With r2SCAN, we obtain for HfNi15Si4 (P4/mmm) a ħω_p (intraband, unscreened) of 1.82 eV, a smallest principal Drude plasma energy ħω_p of 1.29 eV, a lowest-energy plasmon of 19.29 eV, a plasmonic quality factor −ε_1/ε_2 at 633 nm of 0.31, a solar absorptance of an opaque sample of 37 % and a visible light transmittance of a 10 nm film of 18 %.
Calculations on Co₅V₄As₅ (I-4, tetragonal) with r2SCAN yield a K/G of 2.03, a longitudinal sound velocity of 6.35 km/s, a transverse sound velocity of 3.46 km/s, an average speed of sound of 3.86 km/s, a Debye temperature (Θ_D) of 473 K and a minimum lattice thermal conductivity of 1.3 W/m·K.
Calculations on RhSr₂BaO₆ (P2₁/c, monoclinic) with r2SCAN yield a volume of 15.5 Å³/atom.
Calculations on GaPt₉Zr₂ (P4/mmm, tetragonal) with r2SCAN yield a 4p orbital population per Ga atom (occupied states) of 2.1 and a centroid of the occupied Ga 4p PDOS (E_F = 0) of -4.99 eV.
Calculations on LaNi2PtB (Imma) with r2SCAN yield a bare plasma frequency ω_pl of 2.05 eV, a root-mean-square Fermi velocity of 2.22 ×10⁵ m/s, an interconnect figure of merit ρλ of 30.5 ×10⁻¹⁶ Ω m², a lowest free-carrier plasma energy of 1.86 eV, a plasma frequency along the direction where it is highest of 2.30 eV and a product of bulk resistivity and mean free path (ρ_0λ) along the optimal axis of 26.2 ×10⁻¹⁶ Ω m².
Calculations on RhTiSc (P4/nmm, tetragonal) with r2SCAN yield a bulk modulus B of 123 GPa.
With r2SCAN, we obtain for AuCaSrSi₃ (Fmmm, orthorhombic) a main component V_zz of the EFG tensor at Sr of -0.66 ×10²¹ V/m², a (V_xx − V_yy)/V_zz at the Sr site of 0.01, a magnitude of C_Q(Sr) of 4.84 MHz, a position of the highest-frequency peak in the strontium NQR spectrum of 0.807 MHz, a main component V_zz of the EFG tensor at Ca of 0.48 ×10²¹ V/m² and a (V_xx − V_yy)/V_zz at the Ca site of 0.99.
Calculations on AcSr₂KSe₄ (P2/m, monoclinic) with r2SCAN+rVV10 yield a 3p orbital population per K atom (occupied states) of 6.0, a mean energy of the filled potassium 3p states measured from the valence band edge of -12.57 eV, a 6d orbital population per Ac atom (occupied states) of 1.8, a 5f orbital population per Ac atom (occupied states) of 0.5, a mean energy of the filled actinium 5f states measured from the valence band edge of -2.13 eV and a 4p orbital population per Se atom (occupied states) of 5.1.
With r2SCAN, we obtain for LaYCr2C3 (Cm) a partial DOS of La 5d states at E_F per eV and La atom of 0.47, a partial DOS of La 4f states at E_F per eV and La atom of 0.064, a partial DOS of Y 4d states at E_F per eV and Y atom of 0.46, a partial DOS of Cr 3d states at E_F per eV and Cr atom of 0.98 and a partial DOS of C 2p states at E_F per eV and C atom of 0.090.
Calculations on PuPa₂Rb₂Se₆ (C2/m, monoclinic) with r2SCAN+rVV10 yield a density of states at the Fermi level with spin-orbit coupling of 0.48 per eV per atom.
With r2SCAN, we obtain for Au₂PtLa₅ (Pbam, orthorhombic) a bare plasma frequency ω_pl of 2.22 eV, a root-mean-square Fermi velocity of 2.20 ×10⁵ m/s, an interconnect figure of merit ρλ of 24.1 ×10⁻¹⁶ Ω m², a lowest free-carrier plasma energy of 1.83 eV, a plasma frequency along the direction where it is highest of 2.58 eV and a product of bulk resistivity and mean free path (ρ_0λ) along the optimal axis of 18.5 ×10⁻¹⁶ Ω m².
Calculations on PtRhMnHf (I-4m2, tetragonal) with r2SCAN yield an absolute value of the spin moment μ_S at the Mn site (SOC included) of 4.16 Bohr magnetons, an absolute value of the spin moment μ_S at the Rh site (SOC included) of 0.33 Bohr magnetons, an absolute value of the spin moment μ_S at the Pt site (SOC included) of 0.16 Bohr magnetons and a total spin magnetization with SOC of 4.74 μB per formula unit.
Calculations on GaZr₂N (P6₃/mmc, hexagonal) with r2SCAN yield an average atomic basin volume of zirconium from Bader analysis of 14.2 Å3, an average atomic basin volume of gallium from Bader analysis of 23.6 Å3 and an average atomic basin volume of nitrogen from Bader analysis of 12.4 Å3.
Calculations on Ru₃Mg₃Ge₂Si (P-62m, hexagonal) with r2SCAN yield an average imaginary part of the interband relative permittivity (800–2500 nm) of 25.
With r2SCAN, we obtain for Pt₇Ni₅ (C2, monoclinic) a d_NN(Pt–Pt) of 2.59 Å and a closest Ni–Pt contact distance of 2.60 Å.
With r2SCAN, we obtain for In₃Cu₂La₃ (P-62m, hexagonal) an interband ε_2 at 0.5 eV of 45, an interband ε_2 at 0.75 eV of 52, an interband ε_2 at 1 eV of 50, an interband ε_2 at 1.25 eV of 40, an interband ε_2 at 1.5 eV of 27 and an interband ε_2 at 2 eV of 18.